Computed values

Sn4S6TeSe [Pm] by LDA (remark: doubtful: it includes the strain energy of another functional's geometry) => formation enthalpy -0.3 eV/atom
BaCd2Pd [Cmcm], on the lattice of BaMg2Pd by r2SCAN (remark: doubtful: the k-mesh, or the interpolation on it, may be too coarse) => D(E) averaged from about 0.2 eV below to about 0.2 eV above E_F 0.480 states/eV per atom